Computed values

Compound  Symmetry  Case  Theory  Remark  Result
bixbyite In2O3  Ia-3  point defect Ni(i), defect charge +4, carrier-phonon scattering not included  HSE06 (partly with r2SCAN force constants) + T-matrix and Boltzmann transport  the same calculation in r2SCAN missed its lab check on dopants that give free carriers; the defect's scattering is probably a little low  lattice thermal conductivity at 300 K (1e17 defects/cm³) 12.7 W/(m K); lattice thermal conductivity at 300 K (1e18 defects/cm³) 12.6 W/(m K); lattice thermal conductivity at 300 K (1e19 defects/cm³) 11.6 W/(m K); lattice thermal conductivity at 300 K (1e20 defects/cm³) 7.75 W/(m K)
InAs (indium arsenide)  -  point defect Zn(i), q = +2, defect density 1×10²⁰ cm⁻³, without phonon-carrier scattering  HSE06 (partly with r2SCAN force constants) + T-matrix and Boltzmann transport  the same calculation in r2SCAN missed its lab check on dopants that give free carriers; the defect's scattering is probably a little low  lattice thermal conductivity at 300 K (with only the defect's force-constant change, as if it had no mass) 18.0 W/(m K)
rhombohedral ZnInGaO4 (zinc indium gallium oxide)  R3m  point defect Ir(In), charge-neutral defect, ordered configuration, averaged over crystal directions  HSE06 (partly with r2SCAN force constants) + T-matrix and Boltzmann transport  the same calculation in r2SCAN missed its lab check; the real, disordered material conducts heat much less well  lattice thermal conductivity at 300 K (1e17 defects/cm³) 24.6 W/(m K); lattice thermal conductivity at 300 K (1e18 defects/cm³) 24.6 W/(m K); lattice thermal conductivity at 300 K (1e19 defects/cm³) 24.5 W/(m K); lattice thermal conductivity at 300 K (1e20 defects/cm³) 23.4 W/(m K); lattice thermal conductivity at 300 K (1e21 defects/cm³) 17.8 W/(m K)
3C-SiC  F-43m  point defect Pb(C), charge state +3, 3 unpaired electrons, free-carrier scattering neglected  HSE06 (partly with r2SCAN force constants) + T-matrix and Boltzmann transport  the same calculation in r2SCAN missed its lab check on dopants that give free carriers; the defect's scattering is probably a little low; leaves out scattering by the defect's spin or reorientation; rough, as it's largely extrapolated to long waves; from a small supercell, whose images affect the defect strongly  lattice thermal conductivity at 300 K (1e21 defects/cm³) 34.7 W/(m K)